Computed values

Ga2O3 in the amorphous phase, Ga atom (bonded to 5 O; 3.41 Å from the defect) at interstitial H (charge -1; as a hydroxyl; nearest metals Ga at 2.4 Å, Ga at 2.5 Å, Ga at 2.6 Å, Ga at 2.6 Å and Ga at 2.9 Å); LAK on r2SCAN geometries (remark: such values missed their lab check; a learned potential made the glass; metals trap two of the electrons; includes a lasting rearrangement of the glass; the sign means little, as η is near 1); ⁷¹Ga quadrupolar coupling constant C_Q: -15.7 MHz
a-GaZnO (Ga:Zn = 2:1), Ga atom (bonded to 4 O; 2.34 Å from the defect) at interstitial H (charge -1; as H on metal; nearest metals Ga at 1.6 Å, Zn at 2.1 Å, Ga at 2.3 Å, Ga at 2.9 Å and Ga at 3.1 Å); r²SCAN (remark: such values missed their lab check; a learned potential made the glass; usually not the lowest form at this charge; includes a lasting rearrangement of the glass); ⁷¹Ga quadrupolar coupling constant C_Q: 22.9 MHz; EFG asymmetry parameter η: 0.28
a-InGaO (In:Ga = 1:2), Ga atom (bonded to 5 O; to 4 O without the defect; 2.13 Å from the defect) at an O vacancy holding one H (charge -1; as H on metal; the missing O was bonded to 3 Ga; nearest metals Ga at 1.9 Å, Ga at 2.1 Å, Ga at 2.4 Å, Ga at 2.7 Å and Ga at 3.4 Å); LAK on r2SCAN geometries (remark: such values missed their lab check; a learned potential made the glass; it may ionize in a larger cell; metals trap two of the electrons, and in HSE06 such forms are almost never as stable as charge +1; the sign means little, as η is near 1); ⁷¹Ga quadrupolar coupling constant C_Q: -15.8 MHz
amorphous In-Ga oxide (In:Ga = 1:5), Ga atom (bonded to 5 O; 3.33 Å from the defect) at an O vacancy (charge +2; the missing O was bonded to 1 In and 2 Ga; nearest metals Ga at 2.2 Å, Ga at 2.4 Å, Ga at 2.8 Å, Ga at 2.8 Å and In at 2.9 Å); HSE06 on r2SCAN geometries (remark: such values missed their lab check; a learned potential made the glass); ⁷¹Ga quadrupolar coupling constant C_Q: -23.1 MHz